Calculated properties

When Ni at the B position in zinc-blende boron nitride (net spin 2 μB at charge +1 and 3 μB at charge 0) is calculated with HISS (remark: such values missed their lab check), the relaxation energy (charge +1, from the geometry of charge 0) is 0.38 eV, the Huang Rhys factor (charge +1, from the geometry of charge 0) is 3.7, the effective phonon energy (charge +1, along the +1/0 configuration coordinate) is 81 meV, the relaxation energy (charge 0, from the geometry of charge +1) is 0.41 eV, the Huang Rhys factor (charge 0, from the geometry of charge +1) is 3.9 and the effective phonon energy (charge 0, along the +1/0 configuration coordinate) is 88 meV.
When S at the O position next to a vacancy on the Ga sublattice in monoclinic gallium oxide (on the Ga site with 4 O neighbours at a mean 1.84 Å and the O site with 3 Ga neighbours at a mean 1.91 Å, net spin 1 μB at charge -2 and 0 μB at charge -3) is calculated with HISS (remark: one charge is never the lowest (negative U); such values missed their lab check), the relaxation energy (charge -2, from the geometry of charge -3) is 1.05 eV, the Huang Rhys factor (charge -2, from the geometry of charge -3) is 26, the effective phonon energy (charge -2, along the -2/-3 configuration coordinate) is 34 meV, the relaxation energy (charge -3, from the geometry of charge -2) is 1.06 eV, the Huang Rhys factor (charge -3, from the geometry of charge -2) is 26 and the effective phonon energy (charge -3, along the -2/-3 configuration coordinate) is 34 meV.
We ran HSE06 on Ta at the Al position in α-alumina [R-3c, rhombohedral] (net spin 3 μB at charge -1 and 2 μB at charge -2) (remark: from an extrapolated curve; such values missed their lab check) and found that its relaxation energy (charge -2, from the geometry of charge -1) is 2.79 eV.
When B at the Si position next to the Cu interstitial in quartz (silica) [P3<sub>2</sub>21, trigonal] (net spin 1 μB at charge +1 and 0 μB at charge 0) is calculated with HSE06 (remark: such values missed their lab check), the relaxation energy (charge +1, from the geometry of charge 0) is 1.23 eV, the Huang Rhys factor (charge +1, from the geometry of charge 0) is 52, the effective phonon energy (charge +1, along the +1/0 configuration coordinate) is 18 meV, the relaxation energy (charge 0, from the geometry of charge +1) is 1.29 eV, the Huang Rhys factor (charge 0, from the geometry of charge +1) is 59 and the effective phonon energy (charge 0, along the +1/0 configuration coordinate) is 17 meV.
We ran DD-r²SCAN on Bi on Si's site next to interstitial Cl in diamond cubic Si [Fd-3m] (net spin 1 μB at charge +1 and 0 μB at charge 0) (remark: it has rearranged away from the named sites; one charge is never the lowest (negative U); the pair isn't bound at some charges; such values missed their lab check) and found that its relaxation energy (charge +1, from the geometry of charge 0) is 0.13 eV, its Huang Rhys factor (charge +1, from the geometry of charge 0) is 14, its effective phonon energy (charge +1, along the +1/0 configuration coordinate) is 9 meV, its relaxation energy (charge 0, from the geometry of charge +1) is 0.13 eV, its Huang Rhys factor (charge 0, from the geometry of charge +1) is 13 and its effective phonon energy (charge 0, along the +1/0 configuration coordinate) is 10 meV.
We ran r2SCAN on a hafnium–oxygen divacancy in monoclinic hafnium oxide (on the O site with 3 Hf neighbours at a mean 2.08 Å, net spin 0 μB at charge -2 and 1 μB at charge -3, in a metastable form at charge -3) (remark: such values missed their lab check) and found that its relaxation energy (charge -2, from the geometry of charge -3) is 1.38 eV, its Huang Rhys factor (charge -2, from the geometry of charge -3) is 47, its effective phonon energy (charge -2, along the -2/-3 configuration coordinate) is 25 meV and its effective phonon energy (charge -3, along the -2/-3 configuration coordinate) is 25 meV.
We ran HSE06 on Be at the Si position next to Mg at the Si position in 4H-silicon carbide (on the hexagonal site of Si and the hexagonal site of Si, net spin 2 μB at charge 0 and 1 μB at charge -1, in a metastable form at charge -1) (remark: the spin is unsure; such values missed their lab check) and found that its relaxation energy (charge 0, from the geometry of charge -1) is 0.32 eV, its Huang Rhys factor (charge 0, from the geometry of charge -1) is 4.7, its effective phonon energy (charge 0, along the 0/-1 configuration coordinate) is 58 meV, its relaxation energy (charge -1, from the geometry of charge 0) is 0.31 eV, its Huang Rhys factor (charge -1, from the geometry of charge 0) is 4.2 and its effective phonon energy (charge -1, along the 0/-1 configuration coordinate) is 63 meV.
When Cr at the Hf position in ordered Hf<sub>0.5</sub>Zr<sub>0.5</sub>O<sub>2</sub> [Pc, monoclinic] (net spin 1 μB at charge +1 and 2 μB at charge 0) is calculated with r2SCAN (remark: from an extrapolated curve; such values missed their lab check), the relaxation energy (charge +1, from the geometry of charge 0) is 0.98 eV and the Huang Rhys factor (charge +1, from the geometry of charge 0) is 27.
When N on O's site in MgO [Fm-3m] (net spin 1 μB at charge 0 and 0 μB at charge -1) is calculated with HISS (remark: from an extrapolated curve; such values missed their lab check), the relaxation energy (charge 0, from the geometry of charge -1) is 1.38 eV and the Huang Rhys factor (charge 0, from the geometry of charge -1) is 20.
We ran r2SCAN on W at the In position next to the O self-interstitial in IGZO [P2/m, monoclinic] (with its cations ordered, on the In site with 6 O neighbours at a mean 2.19 Å, net spin 1 μB at charge +2 and 0 μB at charge +1, in a metastable form at charge +2) (remark: one charge is never the lowest (negative U); one charge would lose its carrier to a band; from an extrapolated curve; such values missed their lab check) and found that its relaxation energy (charge +2, from the geometry of charge +1) is 0.86 eV and its Huang Rhys factor (charge +2, from the geometry of charge +1) is 45.
When interstitial Mo in zinc-blende GaAs [F-43m] (net spin 1 μB at charge +1 and 0 μB at charge 0) is calculated with HSE06 (remark: such values missed their lab check), the relaxation energy (charge +1, from the geometry of charge 0) is 0.17 eV, the Huang Rhys factor (charge +1, from the geometry of charge 0) is 12, the effective phonon energy (charge +1, along the +1/0 configuration coordinate) is 13 meV, the relaxation energy (charge 0, from the geometry of charge +1) is 0.16 eV, the Huang Rhys factor (charge 0, from the geometry of charge +1) is 10 and the effective phonon energy (charge 0, along the +1/0 configuration coordinate) is 15 meV.
When C at the O position in monoclinic zirconia [P2<sub>1</sub>/c, monoclinic] (on the O site with 4 Zr neighbours at a mean 2.21 Å, net spin 0 μB at charge 0 and 1 μB at charge -1, in a metastable form at charge 0) is calculated with r2SCAN (remark: one charge is never the lowest (negative U); a lower electronic state was found; such values missed their lab check), the relaxation energy (charge 0, from the geometry of charge -1) is 1.25 eV.
We ran DD-r²SCAN on Cd at the Ti position in tetragonal strontium titanate (net spin 0 μB at charge 0 and 1 μB at charge -1) (remark: one charge is never the lowest (negative U); depends on the cell's size; may include a distortion of the host itself; from an extrapolated curve; such values missed their lab check) and found that its relaxation energy (charge 0, from the geometry of charge -1) is 2.82 eV, its Huang Rhys factor (charge 0, from the geometry of charge -1) is 65, its relaxation energy (charge -1, from the geometry of charge 0) is 3.90 eV and its Huang Rhys factor (charge -1, from the geometry of charge 0) is 170.
When Al at the Ga position next to a vacancy on the N sublattice in hexagonal gallium nitride (net spin 1 μB at charge +2 and 0 μB at charge +1) is calculated with HSE06 (remark: one charge is never the lowest (negative U); the pair isn't bound at some charges; such values missed their lab check), the relaxation energy (charge +2, from the geometry of charge +1) is 0.84 eV, the Huang Rhys factor (charge +2, from the geometry of charge +1) is 32, the effective phonon energy (charge +2, along the +2/+1 configuration coordinate) is 23 meV, the relaxation energy (charge +1, from the geometry of charge +2) is 0.97 eV, the Huang Rhys factor (charge +1, from the geometry of charge +2) is 33 and the effective phonon energy (charge +1, along the +2/+1 configuration coordinate) is 26 meV.